DFT results

| Compound | Symmetry | Method | Result |
|---|---|---|---|
| Ta$_6$CN$_2$ | P$\bar{3}$1m | DFT (r2SCAN) | interband ε2 (0.5 eV) 22; interband ε2 (0.75 eV) 20; interband ε2 (1 eV) 26; interband ε2 (1.25 eV) 28; interband ε2 (1.5 eV) 28; interband ε2 (2 eV) 23 |
| SrAmHfTiO6 | F-43m | r2SCAN+U | interband ε2 (3 eV) 1.0; interband ε2 (5 eV) 5.0 |
| Ca$_2$NiRuGe$_2$ | P$\bar{4}$m2 | DFT (r2SCAN) | interband ε2 (0.5 eV) 26; interband ε2 (0.75 eV) 21; interband ε2 (1 eV) 26; interband ε2 (1.25 eV) 22; interband ε2 (1.5 eV) 25; interband ε2 (2 eV) 14 |
| MgPd$_2$ZnGa | P2$_1$/m | DFT (r2SCAN) | interband ε2 (3 eV) 11; interband ε2 (5 eV) 7.2 |
| TiRh$_4$Ir | Cmmm | DFT (r2SCAN) | interband ε2 (0.5 eV) 139; interband ε2 (0.75 eV) 95; interband ε2 (1 eV) 72; interband ε2 (1.25 eV) 63; interband ε2 (1.5 eV) 56; interband ε2 (2 eV) 38 |
| Ba$_3$CaZn$_3$ | Cmcm | DFT (r2SCAN) | interband ε2 (0.5 eV) 75; interband ε2 (0.75 eV) 49; interband ε2 (1 eV) 33; interband ε2 (1.25 eV) 24; interband ε2 (1.5 eV) 18; interband ε2 (2 eV) 8.8 |
| Fe$_4$Ni$_3$ | P6/mmm | DFT (r2SCAN) | interband ε2 (3 eV) 14; interband ε2 (5 eV) 5.1 |
| LaNiPN | P4/nmm | DFT (r2SCAN) | interband ε2 (3 eV) 9.2; interband ε2 (5 eV) 6.6 |